Crystal & Symmetry & System & Method & Remark & Result \\
\hline
monoclinic ZrO2 & P21/c, monoclinic & Al-F pair (AlZr–FO), charge +1, spin 1/2, on the O site with 3 Zr at a mean 2.09 Å, about C1 symmetry, nucleus: O with 3 Zr at 2.05 to 2.17 Å, 2.74 Å from the atom with the most spin & DD-PBE0 on HSE06 geometries & a lower, rearranged state exists & a_iso(¹⁷O) -6.48 MHz; anisotropic ¹⁷O hyperfine coupling constant b (A∥ = a + 2b) -8.52 MHz; electric quadrupole interaction constant eQV_zz/h of O-17 -0.54 MHz; Voronoi spin population of the atom 0.049 electrons \\
ordered Hf0.5Zr0.5O2 & Pc, monoclinic & Sc-H pair (Sc_Hf–H_i), polar orthorhombic phase, Hf and Zr in alternate (001) planes, charge +1, spin 1/2, about C1 symmetry, nucleus: O with 1 Hf at 2.03 Å, 1 Sc at 2.11 Å and 1 Zr at 2.16 Å, 2.65 Å from the atom with the most spin & HSE06 & - & a_iso(¹⁷O) -8.94 MHz; anisotropic ¹⁷O hyperfine coupling constant b (A∥ = a + 2b) -9.36 MHz; Voronoi spin population of the atom 0.053 electrons; s contribution to the site's PAW-sphere spin magnetisation 0.002 electrons; spin-up minus spin-down p occupation in the atom's PAW sphere 0.048 electrons \\
alpha-Al2O3 & R-3c & C on Al's site next to Ca on Al's site, charge +1, spin 1/2, about C1 symmetry, nucleus: O with 3 Al at 1.78 to 1.94 Å, 2.2 Å from the atom with the most spin & HSE06 & a lower, rearranged state exists & a_iso(¹⁷O) -66.3 MHz; anisotropic ¹⁷O hyperfine coupling constant b (A∥ = a + 2b) -41.0 MHz; electric quadrupole interaction constant eQV_zz/h of O-17 5.92 MHz; quadrupolar asymmetry parameter η_Q 0.65; Voronoi spin population of the atom 0.244 electrons; s contribution to the site's PAW-sphere spin magnetisation 0.010 electrons \\
monoclinic HfO2 & P21/c, monoclinic & N-Cu pair (N_O–Cu_i), charge +1, spin 1/2, on the O site with 3 Hf at a mean 2.08 Å, about C1 symmetry, nucleus: O with 1 Cu at 1.95 Å and 3 Hf at 2.15 to 2.19 Å, 1.95 Å from the atom with the most spin, mean of 2 alike & r²SCAN on HSE06 geometries & in a test radical the isotropic part was over 25% off the all-electron value & a_iso(¹⁷O) -52.3 MHz; anisotropic ¹⁷O hyperfine coupling constant b (A∥ = a + 2b) -19.0 MHz \\
quartz (SiO2) & P3221, trigonal & Sn-Sn pair (SnSi–SnSi), charge -1, spin 1/2, about C1 symmetry, nucleus: O with 1 Si at 1.60 Å and 1 Sn at 1.97 Å, 3.86 Å from the atom with the most spin & r²SCAN on HSE06 geometries & a lower, rearranged state exists; in a test radical the isotropic part was over 25% off the all-electron value & a_iso(¹⁷O) -79.2 MHz; anisotropic ¹⁷O hyperfine coupling constant b (A∥ = a + 2b) -15.1 MHz \\
rutile TiO2 & - & Ni replacing Ti (NiTi), charge -1, spin 1/2, about C2h symmetry, nucleus: O with 2 Ti at 1.87 Å and 1 Ni at 2.05 Å, 2.05 Å from the atom with the most spin, mean of 2 alike & HSE06 & - & a_iso(¹⁷O) -60.8 MHz; anisotropic ¹⁷O hyperfine coupling constant b (A∥ = a + 2b) -7.55 MHz; electric quadrupole interaction constant eQV_zz/h of O-17 -2.25 MHz; quadrupolar asymmetry parameter η_Q 0.50; Voronoi spin population of the atom 0.047 electrons; s contribution to the site's PAW-sphere spin magnetisation 0.007 electrons \\
cassiterite (SnO2) & - & N-Zn pair (NO–ZnSn), charge -2, spin 1/2, about C2v symmetry, nucleus: O with 3 Sn at 2.02 to 2.10 Å, 2.7 Å from the atom with the most spin & r²SCAN on HSE06 geometries & in a test radical the isotropic part was over 25% off the all-electron value & a_iso(¹⁷O) 8.38 MHz; anisotropic ¹⁷O hyperfine coupling constant b (A∥ = a + 2b) -1.40 MHz \\
rock-salt MgO & - & N-H pair (N_O–H_i), charge -1, spin 1/2, about Cs symmetry, nucleus: O with 1 H at 1.91 Å and 6 Mg at 2.02 to 2.26 Å, 1.91 Å from the atom with the most spin, mean of 2 alike & DD-PBE0 on HSE06 geometries & this charge is never the stable one & a_iso(¹⁷O) -95.0 MHz; anisotropic ¹⁷O hyperfine coupling constant b (A∥ = a + 2b) -20.7 MHz; Voronoi spin population of the atom 0.121 electrons \\
cubic Y2O3 & Ia-3, cubic & Si-vacancy pair (SiY–VO), charge 0, spin 1/2, on the Y site with 6 O at a mean 2.28 Å, about C1 symmetry, nucleus: O with 1 Si at 1.69 Å and 3 Y at 2.42 to 2.47 Å, 1.69 Å from the atom with the most spin & DD-PBE0 on HSE06 geometries & this charge is never the stable one & a_iso(¹⁷O) -5.21 MHz; anisotropic ¹⁷O hyperfine coupling constant b (A∥ = a + 2b) -7.35 MHz; electric quadrupole interaction constant eQV_zz/h of O-17 -2.67 MHz; Voronoi spin population of the atom 0.048 electrons \\
hexagonal La2O3 & P-3m1, trigonal & Zn replacing La (ZnLa), charge -2, spin 1/2, about Cs symmetry, nucleus: O with 4 La at 2.35 to 2.41 Å, 3.75 Å from the atom with the most spin & DD-PBE0 on HSE06 geometries & this charge is never the stable one & a_iso(¹⁷O) -6.97 MHz; anisotropic ¹⁷O hyperfine coupling constant b (A∥ = a + 2b) -3.45 MHz; electric quadrupole interaction constant eQV_zz/h of O-17 -0.22 MHz; Voronoi spin population of the atom 0.052 electrons \\